mBEEF run on FeRh2S4 (I41/amd) finished: density of electronic states g(E) within roughly 0.4 eV on either side of the Fermi level = 0.646 states/eV per atom
GGA-PBEsol run on bcc Nb, Mn_Nb center, 1 in every 54 substituted finished: density of electronic states g(E) within roughly 0.4 eV on either side of the Fermi level = 1.323 states/eV per atom
HSE run on Sr2Au3Al6 (#157) finished: density of electronic states g(E) within roughly 0.4 eV on either side of the Fermi level = 0.342 states/eV per atom
SCAN run on Mg2InN (#166), V_Mg (q = 0) center, simulation box of 28 atoms (remark: doubtful) finished: density of electronic states g(E) within roughly 0.4 eV on either side of the Fermi level = 0.234 states/eV per atom
GGA-PBEsol run on FeCo2PtNi4 (#99), Fe_Co (q = 0) center, simulation box of 32 atoms finished: density of electronic states g(E) within roughly 0.4 eV on either side of the Fermi level = 1.084 states/eV per atom, spin polarization P close to the Fermi level = -45.15 %, total magnetic moment per cell = 36.53 μ_B, largest local magnetic moment (spin contribution) = 2.742 μ_B
rMS-RPBEl run on Ti6Co7Al16 (#225), Ir_Co center (site 1 of 2), 1 in every 7 substituted finished: density of electronic states g(E) within roughly 0.4 eV on either side of the Fermi level = 0.721 states/eV per atom
GGA-PBEsol run on LaNi3Cu (#74) finished: density of electronic states g(E) within roughly 0.4 eV on either side of the Fermi level = 0.878 states/eV per atom
HSE run on Cu (#225), Sn_Cu center, 1 in every 27 substituted finished: density of electronic states g(E) within roughly 0.4 eV on either side of the Fermi level = 0.253 states/eV per atom
GGA-PBEsol run on Ti3Cu (#221), Ta_Ti center, 1 in every 24 substituted finished: density of electronic states g(E) within roughly 0.4 eV on either side of the Fermi level = 1.424 states/eV per atom
GGA-PBEsol run on corundum-type Ti2O3 (R-3c) finished: density of electronic states g(E) within roughly 0.4 eV on either side of the Fermi level = 0.584 states/eV per atom, VRH shear modulus G = 90.21 GPa, Hill-averaged Young's modulus = 239.8 GPa, single-crystal elastic constant C11 = 354.6 GPa, single-crystal elastic constant C12 = 181.8 GPa, single-crystal elastic constant C13 = 174.5 GPa; vs measured: shear modulus = 93.92 GPa (α-Al2O3 type, 300 K, Hill average of single-crystal constants, ultrasonic pulse)
DFT-LDA run on Cr2RhN (#187), V_N (q = 0) center, simulation box of 36 atoms finished: density of electronic states g(E) within roughly 0.4 eV on either side of the Fermi level = 0.986 states/eV per atom
MS-PBEl run on LuNiPb (#189) finished: density of electronic states g(E) within roughly 0.4 eV on either side of the Fermi level = 0.414 states/eV per atom
r²SCAN run on ZrCuGa (#216), V_Cu (q = 0) center, simulation box of 48 atoms finished: density of electronic states g(E) within roughly 0.4 eV on either side of the Fermi level = 0.361 states/eV per atom
GGA-PBEsol run on cubic Laves phase PuIr2, Hf_Pu center, 1 in every 8 substituted finished: density of electronic states g(E) within roughly 0.4 eV on either side of the Fermi level = 2.006 states/eV per atom, spin polarization P close to the Fermi level = 66.99 %, total magnetic moment per cell = 33.62 μ_B, largest local magnetic moment (spin contribution) = 4.748 μ_B
AM05 run on TiMo2RuN4 (#164), C_N center (next to 3 Mo and 3 Ti), 1 in every 16 substituted (remark: doubtful: the cells may differ in a second way, such as a distortion that only some of them made, so their differences needn't come from the stated change) finished: density of electronic states g(E) within roughly 0.4 eV on either side of the Fermi level = 0.627 states/eV per atom
vdW-DF-C09 run on ZrNbV4 (F-43m), Mo substituting for V, 1 in 16 finished: density of electronic states g(E) within roughly 0.4 eV on either side of the Fermi level = 1.469 states/eV per atom